CuCoAlO4 (#91); r2SCAN+U; Js: 0.18 T; spin polarization at EF: -100 %
La3NpO4Cl4 (#99); r2SCAN+U; Js: 0.20 T